Simulation summary

At the r2SCAN+rVV10 level, a free-standing (112) film of 8 cation layers cut from tetragonal (P42/nmc) Hf0.5Zr0.5O2 (indexed on a 3.6 × 3.6 × 5.2 Å cell, Hf and Zr in alternate planes, with 3 HCl taken up on each face per 37 Å² cell) (remark: not checked against measurements; it may have no barrier to the lower form; sensitive to the arrangement of H; only metastable) shows a mean length of the bonds from μ_3-OH to cations on the higher-vacuum-level face of 2.27 Å, a mean q_Bader of OH bound to 3 cations (face with higher E_vac) of -0.70 e, an average bond length d of H₂O with 1 cation neighbor on the higher-vacuum-level side of 2.15 Å and a mean q_Bader of H₂O bound to 1 cation (face with higher E_vac) of 0.01 e. According to r2SCAN+rVV10, an antipolar o-ZrO₂ (210) film (Pbca, freestanding, 8 cation layers thick) (H₂O adsorbed on both surfaces at 6 per 74 Å² each, indexed to lattice parameters 10.1, 5.3 and 5.1 Å) (remark: not checked against measurements) has an average metal–OH bond length of surface μ_3-OH of 2.28 Å, an avg. OH Bader charge (at the surface, bound to 3 cations) of -0.70 e, an average bond length d_avg between surface H₂O and its 1 coordinating cation of 2.23 Å and a net Bader charge averaged over surface H₂O units each bonded to 1 metal ion of -0.01 e. At the r2SCAN+rVV10 level, a freestanding (101)-oriented HfO₂ thin film 8 cation layers thick, cut from the ferroelectric orthorhombic Pca2_1 phase (c as the polar axis, uptake of 3 H₂O per surface in a 36 Å² cell) (remark: not checked against measurements; it may have no barrier to the lower form; only metastable) shows an average M–(μ_3-OH) bond length at the P+ surface of 2.27 Å and an average Bader charge of OH coordinated to 3 cations on the positively polarized surface of -0.69 e.